* a shorted capacitor of wurtzite Ga0.67Sc0.33N (0001) between Au(111) electrodes, 8 cation planes thick, ordered alloy with zigzag chains of the rarer cation, fcc Au strained to fit the film, abrupt single-domain model, at the interface that the polarization points away from: r2SCAN+rVV10 (remark: not checked against measurements) distance between the film's outermost cation plane and the first electrode plane 2.76 angstrom, corrugation of the electrode plane nearest the film 0.33 angstrom, Q_Bader/A of the electrode's nearer half 1.42 e/nm², mean Bader charge q_Bader of the film's outermost N -1.47 e, furthest extent of the film's nitrogen beyond its last cation layer towards the electrode 0.60 angstrom
* a shorted capacitor of wurtzite ZnO (0001) between N-ended WN(0001) electrodes, 8 cation planes thick, NiAs-type WN strained to fit the film, abrupt single-domain model, at the interface that the polarization points toward: r2SCAN+rVV10 (remark: not checked against measurements; an electrode reconstructed) distance between the film's outermost cation plane and the first electrode plane 1.92 angstrom, corrugation of the electrode plane nearest the film 0.20 angstrom, Q_Bader/A of the electrode's nearer half -3.57 e/nm², mean Bader charge q_Bader of the film's outermost O -1.24 e, furthest extent of the film's oxygen beyond its last cation layer towards the electrode -0.60 angstrom
* (0001)-oriented wurtzite Al₀.₆₇Sc₀.₃₃N between shorted (111)-oriented platinum electrodes, 8 cation planes thick, ordered alloy with zigzag chains of the rarer cation, fcc Pt strained to fit the film, abrupt single-domain model, with 1 N removed and 1 O added for each outermost cation at its top interface, polarized toward the top interface, at the interface that the polarization points away from: r2SCAN+rVV10 (remark: not checked against measurements) distance between the film's outermost cation plane and the first electrode plane 2.54 angstrom, corrugation of the electrode plane nearest the film 0.41 angstrom, Q_Bader/A of the electrode's nearer half 0.33 e/nm², mean Bader charge q_Bader of the film's outermost N -1.85 e, furthest extent of the film's nitrogen beyond its last cation layer towards the electrode 0.46 angstrom
* (0001)-oriented wurtzite-type Zn₀.₆₇Mg₀.₃₃O between Re(0001) electrodes at zero bias, 8 cation planes thick, ordered alloy with zigzag chains of the rarer cation, hcp Re strained to fit the film, single domain, at the interface that the polarization points toward: r2SCAN+rVV10 (remark: not checked against measurements; an interface reacted) distance between the film's outermost cation plane and the first electrode plane 2.54 angstrom, corrugation of the electrode plane nearest the film 0.10 angstrom, Q_Bader/A of the electrode's nearer half -1.42 e/nm², mean Bader charge q_Bader of the film's outermost O -1.40 e, furthest extent of the film's oxygen beyond its last cation layer towards the electrode -0.67 angstrom
* a shorted capacitor of polar (Pca21) Hf0.5Zr0.5O2 (001) between O-ended RuO2(100) electrodes, 8 cation planes thick, ordered alloy, rutile RuO2 strained to fit the film, abrupt single-domain model, polarization counted from cubic fluorite, with 1/2 H added for each outermost cation at its top interface, polarized toward the top interface, at the interface that the polarization points away from: r2SCAN+rVV10 (remark: not checked against measurements; an electrode reconstructed; the film reconstructed here) distance between the film's outermost cation plane and the first electrode plane 1.70 angstrom, corrugation of the electrode plane nearest the film 0.40 angstrom, Q_Bader/A of the electrode's nearer half -0.80 e/nm², mean Bader charge q_Bader of the film's outermost O -1.05 e, furthest extent of the film's oxygen beyond its last cation layer towards the electrode 1.52 angstrom
* a shorted capacitor of polar (Pca21) Hf0.5Zr0.5O2 (001) between Mo(110) electrodes, 8 cation planes thick, ordered alloy, bcc Mo strained to fit the film, abrupt single-domain model, polarization counted from cubic fluorite, with Zr in place of all the outermost cations at its top interface, polarized away from the top interface, at the interface that the polarization points toward: r2SCAN+rVV10 (remark: not checked against measurements; the film reconstructed here) distance between the film's outermost cation plane and the first electrode plane 2.58 angstrom, corrugation of the electrode plane nearest the film 0.30 angstrom, Q_Bader/A of the electrode's nearer half 0.41 e/nm², mean Bader charge q_Bader of the film's outermost O -1.26 e, furthest extent of the film's oxygen beyond its last cation layer towards the electrode 1.11 angstrom
* (001)-oriented ferroelectric KNbO₃ film (P4mm) sandwiched between short-circuited iridium-terminated IrAl(001) electrodes, 16 cation planes thick, ending in NbO2 below and KO above, CsCl-type IrAl strained to fit the film, abrupt single-domain model, polarized toward the top interface, at the interface that the polarization points toward: r2SCAN+rVV10 (remark: not checked against measurements; the electrode is strained by up to 6.1%) distance between the film's outermost cation plane and the first electrode plane 2.56 angstrom, corrugation of the electrode plane nearest the film 0.22 angstrom, Q_Bader/A of the electrode's nearer half 0.31 e/nm², mean Bader charge q_Bader of the film's outermost O -1.12 e, furthest extent of the film's oxygen beyond its last cation layer towards the electrode 0.27 angstrom
* (0001)-oriented wurtzite Al₀.₆₇Sc₀.₃₃N between shorted (110)-oriented molybdenum electrodes, 8 cation planes thick, ordered alloy with zigzag chains of the rarer cation, bcc Mo strained to fit the film, abrupt single-domain model, with 1 N removed and 1 O added for each outermost cation at its top interface, polarized away from the top interface, at the interface that the polarization points toward: r2SCAN+rVV10 (remark: not checked against measurements) distance between the film's outermost cation plane and the first electrode plane 2.58 angstrom, corrugation of the electrode plane nearest the film 0.44 angstrom, Q_Bader/A of the electrode's nearer half -3.21 e/nm², mean Bader charge q_Bader of the film's outermost N -2.21 e, furthest extent of the film's nitrogen beyond its last cation layer towards the electrode -0.32 angstrom